DFT results

| Compound | Theory | Remark | Result |
|---|---|---|---|
| amorphous In0.35Mg0.29Sn0.23Hf0.13O1.54 | r²SCAN+rVV10 | a learned potential made the glass; this method failed its lab check; its conductivities tend to be low | Allen-Feldman thermal conductivity (100 K) 0.421 W/(m K); Allen-Feldman thermal conductivity (150 K) 0.579 W/(m K); Allen-Feldman thermal conductivity (200 K) 0.693 W/(m K); Allen-Feldman thermal conductivity (250 K) 0.773 W/(m K); Allen-Feldman thermal conductivity (400 K) 0.896 W/(m K); Allen-Feldman thermal conductivity (500 K) 0.932 W/(m K) |
| amorphous Zr51Si35Hf14 oxide | r²SCAN+rVV10 | a learned potential made the glass; this method failed its lab check; its conductivities tend to be low | Allen-Feldman thermal conductivity (100 K) 0.392 W/(m K); Allen-Feldman thermal conductivity (150 K) 0.543 W/(m K); Allen-Feldman thermal conductivity (200 K) 0.651 W/(m K); Allen-Feldman thermal conductivity (250 K) 0.729 W/(m K); Allen-Feldman thermal conductivity (400 K) 0.861 W/(m K); Allen-Feldman thermal conductivity (500 K) 0.904 W/(m K) |
| amorphous Se0.62As0.22Si0.16 | r²SCAN+rVV10 | a learned potential made the glass; this method failed its lab check; its conductivities tend to be low | Allen-Feldman thermal conductivity (100 K) 0.123 W/(m K); Allen-Feldman thermal conductivity (150 K) 0.132 W/(m K); Allen-Feldman thermal conductivity (200 K) 0.136 W/(m K); Allen-Feldman thermal conductivity (250 K) 0.138 W/(m K); Allen-Feldman thermal conductivity (400 K) 0.142 W/(m K); Allen-Feldman thermal conductivity (500 K) 0.142 W/(m K) |
| amorphous Zr0.77Ge0.05Te0.18Ox | r²SCAN+rVV10 | a learned potential made the glass; this method failed its lab check; its conductivities tend to be low | Allen-Feldman thermal conductivity (100 K) 0.421 W/(m K); Allen-Feldman thermal conductivity (150 K) 0.589 W/(m K); Allen-Feldman thermal conductivity (200 K) 0.709 W/(m K); Allen-Feldman thermal conductivity (250 K) 0.793 W/(m K); Allen-Feldman thermal conductivity (400 K) 0.928 W/(m K); Allen-Feldman thermal conductivity (500 K) 0.969 W/(m K) |
| amorphous Nb0.27Te0.73O2.13 | r²SCAN+rVV10 | a learned potential made the glass; this method failed its lab check; its conductivities tend to be low | Allen-Feldman thermal conductivity (100 K) 0.321 W/(m K); Allen-Feldman thermal conductivity (150 K) 0.420 W/(m K); Allen-Feldman thermal conductivity (200 K) 0.490 W/(m K); Allen-Feldman thermal conductivity (250 K) 0.541 W/(m K); Allen-Feldman thermal conductivity (400 K) 0.626 W/(m K); Allen-Feldman thermal conductivity (500 K) 0.654 W/(m K) |
| amorphous TeO2-WO3 (molar ratio 80:20) | r²SCAN+rVV10 | a learned potential made the glass; this method failed its lab check; its conductivities tend to be low | Allen-Feldman thermal conductivity (600 K) 0.583 W/(m K) |
| amorphous Ge0.5S0.34Ga0.16 | r²SCAN+rVV10 | a learned potential made the glass; this method failed its lab check; its conductivities tend to be low | Allen-Feldman thermal conductivity (600 K) 0.327 W/(m K) |
| amorphous Se0.59As0.36Ge0.05 | r²SCAN+rVV10 | a learned potential made the glass; this method failed its lab check; its conductivities tend to be low | Allen-Feldman thermal conductivity (600 K) 0.146 W/(m K) |
| amorphous Ge0.44Te0.3Sb0.2Se0.06 | r²SCAN+rVV10 | a learned potential made the glass; this method failed its lab check; its conductivities tend to be low | Allen-Feldman thermal conductivity (100 K) 0.160 W/(m K); Allen-Feldman thermal conductivity (150 K) 0.168 W/(m K); Allen-Feldman thermal conductivity (200 K) 0.171 W/(m K); Allen-Feldman thermal conductivity (250 K) 0.172 W/(m K); Allen-Feldman thermal conductivity (400 K) 0.174 W/(m K); Allen-Feldman thermal conductivity (500 K) 0.175 W/(m K) |
| amorphous Se0.64Sb0.17Te0.1Ge0.09 | r²SCAN+rVV10 | a learned potential made the glass; this method failed its lab check; its conductivities tend to be low | Allen-Feldman thermal conductivity (100 K) 0.136 W/(m K); Allen-Feldman thermal conductivity (150 K) 0.143 W/(m K); Allen-Feldman thermal conductivity (200 K) 0.146 W/(m K); Allen-Feldman thermal conductivity (250 K) 0.147 W/(m K); Allen-Feldman thermal conductivity (400 K) 0.149 W/(m K); Allen-Feldman thermal conductivity (500 K) 0.149 W/(m K) |
| amorphous Te0.53Se0.24As0.13Sb0.1 | r²SCAN+rVV10 | a learned potential made the glass; this method failed its lab check; its conductivities tend to be low | Allen-Feldman thermal conductivity (100 K) 0.134 W/(m K); Allen-Feldman thermal conductivity (150 K) 0.139 W/(m K); Allen-Feldman thermal conductivity (200 K) 0.140 W/(m K); Allen-Feldman thermal conductivity (250 K) 0.141 W/(m K); Allen-Feldman thermal conductivity (400 K) 0.142 W/(m K); Allen-Feldman thermal conductivity (500 K) 0.143 W/(m K) |
| amorphous Ti0.61Zr0.39O2 | r²SCAN+rVV10 | a learned potential made the glass; this method failed its lab check; its conductivities tend to be low | Allen-Feldman thermal conductivity (600 K) 1.33 W/(m K) |